Calculated properties

Co1 Hf1 Ir2 Si4 (space group #6), (001) biaxial strain, ε = +3% | PET-MAD-S 1.6 (machine-learned potential) | volume per atom 14.7 Å^3/atom
Ge1 Pb1 (space group #216) | GGA-PBEsol | heat of formation 0.28 eV/atom
Br3 Cl3 Cs2 Sn2 (space group #25), (001) biaxial strain, ε = -1.2% | r²SCAN | volume per atom 37.2 Å^3/atom
H4NBr (space group P-43m) | LDA | heat of formation -0.80 eV/atom [lab value: H4NBr (solid, Pm-3m): formation enthalpy = -270.8 kJ/mol, or -0.4678 eV/atom (298 K)]
O4 Si1 Sn1 (space group #65), (001) biaxial strain, ε = +3% | GW (G0W0 from LDA) | calculated minimum vertical band gap 3.726 eV
SrSc2TiO6 (space group R32) | LDA (remark: doubtful: it includes the strain energy of another functional's geometry) | heat of formation -3.46 eV/atom
Ge1 Hf1 O7 Sc2 (space group #8), (001) biaxial strain, ε = +1% | GGA-PBE | hole effective mass (harmonic mean over directions) 3.240 mₑ | total energy per atom referenced to zero strain 1.651 meV atom⁻¹ | direction-averaged in-plane stress σip (positive for tension) 2.096 GPa
Ge2 Hf1 Si2 Ti1 (space group #5) | GGA-PBE | heat of formation -0.44 eV/atom
γ-Cu3Sn (space group #225), at p = 3 GPa | LDA (remark: doubtful: it includes the strain energy of another functional's geometry) | enthalpy relative to the Pmmn phase 63.94 meV atom⁻¹
Cl3 Ga1, 2D form | GGA-PBE (remark: doubtful; without LO-TO splitting) | highest phonon wavenumber at q = 0 (without LO–TO splitting) 338 1/cm
Ge2BiSbSe5 (space group Cm) | PET-OMat-S (machine-learned potential) | lowest optical phonon frequency at Γ (imaginary shown as negative) -67.61 1/cm
Heusler Co2MnGa (space group Fm-3m), +1.5% uniaxial strain along [110] | AM05 | N(E) within ~0.2 eV of EF 0.631 states/eV per atom | mean Fermi velocity ⟨vF⟩ 1.846 10⁵ m/s | DOS spin polarization near EF 66.38 % | largest single-site spin moment (m_max) 2.652 μB [lab value: unstrained Co2MnGa (L21, Fm-3m): ordered moment = 3 μB (for Mn)]
Bi2 Ga1 O6 Sc1 (space group #146), uniaxially strained by +1.6% along [11-20] | GGA-PBE | total energy per atom referenced to zero strain 1.133 meV atom⁻¹ | uniaxial normal stress (compression negative) 1.895 GPa
WMoN2 (space group P-3m1), +1% uniaxial strain along [0001] | rSCAN | N(E) within ~0.2 eV of EF 0.430 states/eV per atom | mean Fermi velocity ⟨vF⟩ 7.529 10⁵ m/s
gray antimony (Sb), (0001) plane strained biaxially by -1.5%, remaining dimensions unchanged | PET-OMAD-S (machine-learned potential) | lowest optical phonon frequency at Γ (imaginary shown as negative) 94.74 1/cm
Ge3Si (space group P-4m2) | GGA-PBEsol (remark: doubtful: it includes the strain energy of another functional's geometry) | heat of formation 0.02 eV/atom
MnRh2O4 (space group Fd-3m) | PBE+U | calculated Eg sampled on the k-grid (possibly larger than the full-zone gap, set to 0 when less than 0.1 eV) 1.05 eV
Mo3 N4 Nb1 (space group #12), (010) biaxial strain, ε = +0.5% | PET-MAD-S 1.6 (machine-learned potential) | total energy per atom referenced to zero strain 0.899 meV atom⁻¹ | direction-averaged in-plane stress σip (positive for tension) 2.755 GPa
HfZrTi2O8 (space group Pmmm) | HSE06+D3(BJ) | calculated minimum vertical band gap 3.390 eV
Cu1 Ga1 O6 Sn2 (space group #146) | revPBE+D3(BJ) (remark: doubtful) | N(E) within ~0.2 eV of EF 0.194 states/eV per atom
CuAu-ordered Ga2SbAs (space group P-4m2), -0.8% biaxial strain in the (100) plane | optB88-vdW | total energy per atom referenced to zero strain 1.174 meV atom⁻¹ | direction-averaged in-plane stress σip (positive for tension) -0.899 GPa
Nb1 O6 Sr2 Zr1 (space group #123) | SevenNet-0 (machine-learned potential) (remark: without LO-TO splitting) | highest phonon wavenumber at q = 0 (without LO–TO splitting) 670 1/cm
SiGe (space group P63/mmc) | GGA-PBEsol (remark: doubtful) | N(E) within ~0.2 eV of EF 0.356 states/eV per atom
As1 Br1 V1 (space group #65), at p = 4 GPa | r²SCAN | net spin moment 0.08 μB/atom